DFT results

| formula | space group | theory | remark | energy of mixing from Li2VMoO4 and Li2VWO4 in the C2/m structure [meV/atom] |
|---|---|---|---|---|
| Li4V2MoWO8 | P-1, triclinic | LDA+U | doubtful: it includes the strain energy of another functional's geometry | -2.488 |